DFT results

Q: What does PET-MAD-S 1.6 (machine-learned potential) give for ordered KCd0.5Zn0.5P (P-6m2, hexagonal) (constrained to the K2CdZnAs2 lattice)?
A: The elastic stiffness constant C44 is 15.14 GPa, the VRH Poisson's ratio is 0.181, the v_L (polycrystal) is 4.164 km/s, the transverse sound velocity v_t of the polycrystalline aggregate is 2.597 km/s and the Debye temperature from elastic constants is 280.3 K.

Task: estimate the MACE-MPA-0 (machine-learned potential) result for Fe5CoTe6 (P-3m1, trigonal).
Answer: elastic stiffness constant C44 52.99 GPa, VRH Poisson's ratio 0.156, v_L (polycrystal) 3.746 km/s, transverse sound velocity v_t of the polycrystalline aggregate 2.392 km/s and Debye temperature from elastic constants 296.9 K

Q: What does DFT-r2SCAN give for L12 LaPd3?
A: The elastic stiffness constant C44 is 50.67 GPa, the VRH Poisson's ratio is 0.321, the v_L (polycrystal) is 4.245 km/s, the transverse sound velocity v_t of the polycrystalline aggregate is 2.182 km/s and the Debye temperature from elastic constants is 274.8 K.

Task: estimate the PET-MAD-S 1.6 (machine-learned potential) result for HfTaC2 (P4/mmm, tetragonal).
Answer: elastic stiffness constant C44 118.9 GPa, VRH Poisson's ratio 0.230, v_L (polycrystal) 5.766 km/s, transverse sound velocity v_t of the polycrystalline aggregate 3.414 km/s and Debye temperature from elastic constants 495.9 K

Q: What does SevenNet-0 (machine-learned potential) give for MgZn5S6 (R3)?
A: The elastic stiffness constant C44 is 24.80 GPa.

Q: What does DFT-PBE give for Au2TiMoO6 (P4/mmm, tetragonal)?
A: The elastic stiffness constant C44 is 28.36 GPa, the VRH Poisson's ratio is 0.378, the v_L (polycrystal) is 5.298 km/s, the transverse sound velocity v_t of the polycrystalline aggregate is 2.348 km/s and the Debye temperature from elastic constants is 343.5 K.

Task: estimate the Stillinger-Weber (force field) result for ordered Hg0.25Zn0.75Se (P3m1, trigonal).
Answer: elastic stiffness constant C44 20.71 GPa, VRH Poisson's ratio 0.320, v_L (polycrystal) 3.932 km/s, transverse sound velocity v_t of the polycrystalline aggregate 2.023 km/s and Debye temperature from elastic constants 233.8 K

Q: What does MACE-MPA-0 (machine-learned potential) give for CaCdZnS3 (P3m1, trigonal)?
A: The elastic stiffness constant C44 is 1.33 GPa and the VRH Poisson's ratio is 0.428.

Q: What does DFT-PBE give for ordered SnS0.5Se0.5 (R-3m, rhombohedral)?
A: The elastic stiffness constant C44 is 43.79 GPa, the VRH Poisson's ratio is 0.255, the v_L (polycrystal) is 4.070 km/s, the transverse sound velocity v_t of the polycrystalline aggregate is 2.336 km/s and the Debye temperature from elastic constants is 259.5 K.

Q: What does MACE-MPA-0 (machine-learned potential) give for RuCoAl2 (I4/mmm, tetragonal)?
A: The elastic stiffness constant C44 is 128.7 GPa, the VRH Poisson's ratio is 0.249, the v_L (polycrystal) is 7.100 km/s, the transverse sound velocity v_t of the polycrystalline aggregate is 4.104 km/s and the Debye temperature from elastic constants is 582.1 K.

Task: estimate the vdW-DF-cx result for Pt.
Answer: elastic stiffness constant C44 78.36 GPa
Experimentally, it has a C44 of 76.5 GPa (fcc).

Q: What does MACE-MPA-0 (machine-learned potential) give for CoNi2Cu (P3m1, trigonal)?
A: The elastic stiffness constant C44 is 56.94 GPa, the VRH Poisson's ratio is 0.314, the v_L (polycrystal) is 5.576 km/s, the transverse sound velocity v_t of the polycrystalline aggregate is 2.901 km/s and the Debye temperature from elastic constants is 432.9 K.

Q: What does SevenNet-l3i5 (machine-learned potential) give for TiMoCo6 (P-6m2)?
A: The elastic stiffness constant C44 is 55.74 GPa, the VRH Poisson's ratio is 0.372, the v_L (polycrystal) is 5.694 km/s, the transverse sound velocity v_t of the polycrystalline aggregate is 2.570 km/s and the Debye temperature from elastic constants is 382.0 K.

Q: What does MACE-MPA-0 (machine-learned potential) give for In6P5As (P3m1, trigonal)?
A: The elastic stiffness constant C44 is 23.38 GPa.

Task: estimate the SevenNet-l3i5 (machine-learned potential) result for GaBAsSb (R3m, rhombohedral).
Answer: elastic stiffness constant C44 24.95 GPa, VRH Poisson's ratio 0.314, Vickers hardness predicted by an empirical model 4.360 GPa, v_L (polycrystal) 4.385 km/s, transverse sound velocity v_t of the polycrystalline aggregate 2.282 km/s and Debye temperature from elastic constants 276.7 K

Task: estimate the PET-OMAD-S (machine-learned potential) result for V5HfCN5 (P3m1, trigonal).
Answer: elastic stiffness constant C44 179.9 GPa